Simulation summary

formula	system	functional	remark	formation energy [eV]
Sb6SeTe8	neutral Te vacancy (site 2 of 4) in a sheet, 30-atom cell, from the pure elements	DFT-HSE06	doubtful: it includes the strain energy of another functional's geometry	1.1